First-principles data

[r2SCAN with HSE06 band edges] cubic yttrium(III) oxide, Ta interstitial (Ta_i) (remark: a lower state may be missing; an unsure finite-size correction): ZPL energy for electron capture by the +5 charge state = 2.89 eV, relaxation energy for electron capture in charge state +5 = 0.98 eV, average phonon energy for electron capture in charge state +5 = 55 meV, lower bound on the Huang–Rhys factor S for electron capture in charge state +5 = 17.9, classical NMP barrier (e⁻ capture, initial charge state +5) = 0.93 eV, emission linewidth at 300 K for electron capture by the +5 charge state = 0.62 eV
[HSE06] monoclinic ZrO2 [P21/c], Ni on Zr's site (remark: this method missed its lab check on levels): ZPL energy for electron capture by the -1 charge state = 3.88 eV, relaxation energy for electron capture in charge state -1 = 1.22 eV, average phonon energy for electron capture in charge state -1 = 73 meV, lower bound on the Huang–Rhys factor S for electron capture in charge state -1 = 16.8, classical NMP barrier (e⁻ capture, initial charge state -1) = 1.45 eV, luminescence band maximum for radiative capture of an electron by the defect with charge -1 = 2.66 eV
[r2SCAN with HSE06 band edges] wurtzite gallium mononitride [#186], Al interstitial (Al_i) (remark: a lower state may be missing): no-phonon line energy for hole trapping by the defect in charge state +1 = 2.28 eV, lattice relaxation energy for hole capture by the +1 charge state = 1.44 eV, ⟨ħω⟩ (h⁺ capture, initial q = +1) = 39 meV, classical barrier for nonradiative hole capture in charge state +1 = 0.12 eV, FWHM at 300 K of the luminescence from hole capture by a centre of charge +1 = 0.70 eV
[DD-RSH-CAM] hexagonal boron nitride, substitutional As impurity at the N site (As_N): ZPL energy for electron capture by the +1 charge state = 5.47 eV, relaxation energy for electron capture in charge state +1 = 0.59 eV, average phonon energy for electron capture in charge state +1 = 111 meV, classical NMP barrier (e⁻ capture, initial charge state +1) = 10.14 eV, luminescence band maximum for radiative capture of an electron by the defect with charge +1 = 4.88 eV, emission linewidth at 300 K for electron capture by the +1 charge state = 0.61 eV
[r2SCAN+rVV10 with HSE06 band edges] wurtzite cadmium(II) selenide, substitutional Sb impurity at the Cd site (Sb_Cd) (remark: a charge may not be stable): ZPL energy for electron capture by the +2 charge state = 1.41 eV, relaxation energy for electron capture in charge state +2 = 0.29 eV, average phonon energy for electron capture in charge state +2 = 22 meV, lower bound on the Huang–Rhys factor S for electron capture in charge state +2 = 13.2, classical NMP barrier (e⁻ capture, initial charge state +2) = 1.10 eV, emission linewidth at 300 K for electron capture by the +2 charge state = 0.29 eV
[DD-RSH-CAM] rutile TiO2 [P42/mnm], Cl on O's site (remark: this method missed its lab check on levels): no-phonon line energy for hole trapping by the defect in charge state 0 = 3.40 eV, lattice relaxation energy for hole capture by the 0 charge state = 1.05 eV, ⟨ħω⟩ (h⁺ capture, initial q = 0) = 80 meV, lower limit on the Huang–Rhys factor for hole capture by a center of charge 0 = 13.1, classical barrier for nonradiative hole capture in charge state 0 = 1.32 eV, vertical emission energy for radiative hole capture by the 0 state = 2.35 eV
[DD-RSH-CAM] zinc-blende AlAs [F-43m], Ge on As's site (remark: this method missed its lab check on levels): ZPL energy for electron capture by the 0 charge state = 1.68 eV, relaxation energy for electron capture in charge state 0 = 0.33 eV, average phonon energy for electron capture in charge state 0 = 40 meV, lower bound on the Huang–Rhys factor S for electron capture in charge state 0 = 8.3, classical NMP barrier (e⁻ capture, initial charge state 0) = 1.38 eV, luminescence band maximum for radiative capture of an electron by the defect with charge 0 = 1.35 eV
[r2SCAN with HSE06 band edges + a polaron self-interaction correction] ordered PbZr0.5Ti0.5O3 [#160], substitutional Al impurity at the Ti site (Al_Ti) (remark: this method missed its lab check on levels): ZPL energy for electron capture by the 0 charge state = 3.64 eV, relaxation energy for electron capture in charge state 0 = 1.03 eV, average phonon energy for electron capture in charge state 0 = 42 meV, classical NMP barrier (e⁻ capture, initial charge state 0) = 1.65 eV, emission linewidth at 300 K for electron capture by the 0 charge state = 0.60 eV